Computed values

We ran transition-state theory on rev-vdW-DF2//r²SCAN+rVV10 on the reaction SiH4 → SiH3* + H* on amorphous HfO2 with 6.7 OH per nm² (1.19 nm² cell, gas at 10 Pa) (remark: this method missed its lab check on sticking probabilities; a higher saddle may lie on the way; one patch of a glass that a learned potential made; other bonds change too; the product can fall back, so it assumes a further step that takes 1 s; the saddle covers only part of the step; with estimated vibrations) and found that its base-10 logarithm of the per-site net rate in s⁻¹ at 150 °C, assuming no competing reactions is -17.9, its base-10 logarithm of the per-site net rate in s⁻¹ at 250 °C, assuming no competing reactions is -16.9, its base-10 logarithm of the per-site net rate in s⁻¹ at 350 °C, assuming no competing reactions is -16.2 and its base-10 logarithm of the per-site net rate in s⁻¹ at 450 °C, assuming no competing reactions is -15.7.
When the reaction OH* + MeSH → SMe* + H2O (MeSH = methanethiol) on model SiOCH: methylated a-SiO2, 2.8 Si-CH3 nm⁻², 1.4 OH nm⁻² (1.45 nm² cell, gas at 10 Pa) is calculated with transition-state theory on r²SCAN+rVV10 (remark: this method missed its lab check on sticking probabilities; one patch of a glass that a learned potential made; the slab may have a lower form; with estimated vibrations), the base-10 logarithm of the per-site net rate in s⁻¹ at 150 °C, assuming no competing reactions is -12.9, the base-10 logarithm of the per-site net rate in s⁻¹ at 250 °C, assuming no competing reactions is -10.5, the base-10 logarithm of the per-site net rate in s⁻¹ at 350 °C, assuming no competing reactions is -8.8 and the base-10 logarithm of the per-site net rate in s⁻¹ at 450 °C, assuming no competing reactions is -7.6.
When the reaction Ta(NtBu)(NMe2)3 → C10H26N4Ta* + H* (by C-H scission; Ta(NtBu)(NMe2)3 = (tert-butylimido)tris(dimethylamido)tantalum) on bare Ru(0001) surface (1.01 nm² cell, gas at 10 Pa) is calculated with transition-state theory on r²SCAN+rVV10 (remark: this method missed its lab check on sticking probabilities; crowded by its periodic images; with estimated vibrations), the base-10 logarithm of the per-site net rate in s⁻¹ at 150 °C, assuming no competing reactions is 4.1, the base-10 logarithm of the per-site net rate in s⁻¹ at 250 °C, assuming no competing reactions is 4.1, the base-10 logarithm of the per-site net rate in s⁻¹ at 350 °C, assuming no competing reactions is 4.0 and the base-10 logarithm of the per-site net rate in s⁻¹ at 450 °C, assuming no competing reactions is 4.0.
When the reaction [C6H6N]* + MoCl5 → Cl* + [C6H6N]MoCl4 at a full inhibitor layer of aniline (bound by aniline + OH* → C6H6N* + H2O; 4.5 per nm²) on a-Al2O3 (7.2 OH/nm²) (1.11 nm² cell, gas at 10 Pa) is calculated with transition-state theory on optB88-vdW//r²SCAN+rVV10 (remark: not checked against measurements; a higher saddle may lie on the way; from a constrained structure, not a true saddle; one patch of a glass that a learned potential made; the constraint may raise the top; the slab has a lower form; with estimated vibrations), the base-10 logarithm of the per-site net rate in s⁻¹ at 250 °C, assuming no competing reactions is -22.1, the base-10 logarithm of the per-site net rate in s⁻¹ at 400 °C, assuming no competing reactions is -17.8 and the base-10 logarithm of the per-site net rate in s⁻¹ at 550 °C, assuming no competing reactions is -14.9.
We ran transition-state theory on optB88-vdW//r²SCAN+rVV10 on the reaction HfCp(NMe2)3 → C11H22HfN3* + H* (by C-H scission; HfCp(NMe2)3 = (cyclopentadienyl)tris(dimethylamido)hafnium) at a full inhibitor layer of aniline (bound by aniline → C6H6N* + ½ H2; 5.4 per nm²), less one molecule per cell, on bare Cu(111) surface (1.48 nm² cell, gas at 10 Pa) (remark: not checked against measurements; a product has no bond to the surface, and might desorb; an unconfirmed saddle; with estimated vibrations) and found that its base-10 logarithm of the per-site net rate in s⁻¹ at 150 °C, assuming no competing reactions is -20.6, its base-10 logarithm of the per-site net rate in s⁻¹ at 250 °C, assuming no competing reactions is -17.2 and its base-10 logarithm of the per-site net rate in s⁻¹ at 350 °C, assuming no competing reactions is -14.8.
When the reaction O-H* + TiCl4 → O-TiCl3* + HCl at a full inhibitor layer of bis(dimethylamino)dimethylsilane (bound by SiMe2(NMe2)2 + H* → SiC4H12N* + C2H7N; 2.0 per nm²) on a-TiO2 (4.1 OH/nm²) (1.46 nm² cell, gas at 10 Pa) is calculated with transition-state theory on HSE06-D3(BJ)//r²SCAN+rVV10 (remark: not checked against measurements; from a constrained structure, not a true saddle; one patch of a glass that a learned potential made; the products lie above the transition state; with estimated vibrations), the base-10 logarithm of the per-site net rate in s⁻¹ at 150 °C, assuming no competing reactions is -0.3, the base-10 logarithm of the per-site net rate in s⁻¹ at 250 °C, assuming no competing reactions is 0.2 and the base-10 logarithm of the per-site net rate in s⁻¹ at 350 °C, assuming no competing reactions is 0.6.
When the reaction iPrOH → OiPr* + H* (by O-H scission, opening one of the surface's Si-N bonds; iPrOH = isopropanol) on amorphous Si3N4 film surface with NH2 and NH site densities of 4.3 and 4.3 nm⁻², respectively (1.16 nm² cell, gas at 10 Pa) is calculated with transition-state theory on ωB97M-V//r²SCAN+rVV10 (remark: r2SCAN+rVV10 missed its lab check on sticking probabilities; its edge-sharing tetrahedra may be unusually reactive; one patch of a glass that a learned potential made; the product can fall back, so it assumes a further step that takes 1 s; the slab has a lower form), the base-10 logarithm of the per-site net rate in s⁻¹ at 150 °C, assuming no competing reactions is -7.2, the base-10 logarithm of the per-site net rate in s⁻¹ at 250 °C, assuming no competing reactions is -6.0, the base-10 logarithm of the per-site net rate in s⁻¹ at 350 °C, assuming no competing reactions is -5.3 and the base-10 logarithm of the per-site net rate in s⁻¹ at 450 °C, assuming no competing reactions is -5.8.
When the reaction O-H* + CoCp2 → O-Co(C5H5)* + CpH (CoCp2 = bis(cyclopentadienyl)cobalt) on Cu2O(100) with 5.6 bridging OH per nm² (a model of copper's native oxide) (1.43 nm² cell, gas at 10 Pa) is calculated with transition-state theory on r²SCAN+rVV10 (remark: this method missed its lab check on sticking probabilities; a spin crossing wasn't calculated; its electronic state is in doubt), the base-10 logarithm of the per-site net rate in s⁻¹ at 150 °C, assuming no competing reactions is -5.6, the base-10 logarithm of the per-site net rate in s⁻¹ at 250 °C, assuming no competing reactions is -4.8, the base-10 logarithm of the per-site net rate in s⁻¹ at 350 °C, assuming no competing reactions is -4.2 and the base-10 logarithm of the per-site net rate in s⁻¹ at 450 °C, assuming no competing reactions is -3.7.
We ran transition-state theory on r²SCAN+rVV10 on the reaction MoCp2H2 → MoH(C5H5)2* + H* (MoCp2H2 = bis(cyclopentadienyl)dihydridomolybdenum) at a full inhibitor layer of (dimethylamino)trimethylsilane (bound by SiMe3(NMe2) → SiC5H14N* + ½ H2; 2.0 per nm²), less one molecule per cell, on bare W(110) surface (1.48 nm² cell, gas at 10 Pa) (remark: not checked against measurements; assumes that the H is carried off; from a constrained structure, not a true saddle; with estimated vibrations) and found that its base-10 logarithm of the per-site net rate in s⁻¹ at 150 °C, assuming no competing reactions is 4.2, its base-10 logarithm of the per-site net rate in s⁻¹ at 250 °C, assuming no competing reactions is 4.2 and its base-10 logarithm of the per-site net rate in s⁻¹ at 350 °C, assuming no competing reactions is 4.1.
We ran transition-state theory on optB88-vdW//r²SCAN+rVV10 on the reaction Ru(tmm)(CO)3 → Ru(tmm)(CO)2* + CO (Ru(tmm)(CO)3 = tricarbonyl(trimethylenemethane)ruthenium) at a full inhibitor layer of trimethoxy(propyl)silane (bound by Si(nPr)(OMe)3 + H* → SiC5H13O2* + CH4O; 1.6 per nm²) on amorphous Ta2O5 with 4.7 OH per nm² (1.27 nm² cell, gas at 10 Pa) (remark: not checked against measurements; an unconfirmed saddle; one patch of a glass that a learned potential made; the slab has a lower form; with estimated vibrations) and found that its base-10 logarithm of the per-site net rate in s⁻¹ at 150 °C, assuming no competing reactions is -10.2, its base-10 logarithm of the per-site net rate in s⁻¹ at 250 °C, assuming no competing reactions is -8.4 and its base-10 logarithm of the per-site net rate in s⁻¹ at 350 °C, assuming no competing reactions is -7.2.
We ran transition-state theory on HSE06-D3(BJ)//r²SCAN+rVV10 on the reaction PCl3 → PCl2* + Cl* (opening one of the surface's Si-Si bonds) on H–Si(110) (every top-layer Si singly H-terminated) (1.25 nm² cell, gas at 10 Pa) (remark: r2SCAN+rVV10 missed its lab check on sticking probabilities; the product can fall back, so it assumes a further step that takes 1 s; with estimated vibrations) and found that its base-10 logarithm of the per-site net rate in s⁻¹ at 150 °C, assuming no competing reactions is -25.2, its base-10 logarithm of the per-site net rate in s⁻¹ at 250 °C, assuming no competing reactions is -20.3, its base-10 logarithm of the per-site net rate in s⁻¹ at 350 °C, assuming no competing reactions is -17.0 and its base-10 logarithm of the per-site net rate in s⁻¹ at 450 °C, assuming no competing reactions is -14.6.
When the reaction [C6H5O]* + MoO2Cl2 → Cl* + [C6H5O]MoO2Cl* at a full inhibitor layer of phenol (bound by phenol → C6H5O* + ½ H2; 2.6 per nm²) on bare Mo(110) (1.54 nm² cell, gas at 10 Pa) is calculated with transition-state theory on r²SCAN+rVV10 (remark: not checked against measurements; from a constrained structure, not a true saddle; the product can fall back, so it assumes a further step that takes 1 s; the top may be a constrained point on the way into the layer; with estimated vibrations), the base-10 logarithm of the per-site net rate in s⁻¹ at 250 °C, assuming no competing reactions is -14.5, the base-10 logarithm of the per-site net rate in s⁻¹ at 400 °C, assuming no competing reactions is -14.5 and the base-10 logarithm of the per-site net rate in s⁻¹ at 550 °C, assuming no competing reactions is -14.4.